[HSE06 (relaxed in HSE06)] interstitial H in amorphous InGaZnO4 (cooled at 270 K/ps), mean over samples (remark: a learned potential made the glass; not checked against measurements; the RPA puts such levels lower in energy; some of its traps are shallow in r2SCAN, and may ionise in a larger cell): E_C − ε(+1/-1) with each charge state at its lowest-energy site = -0.40 eV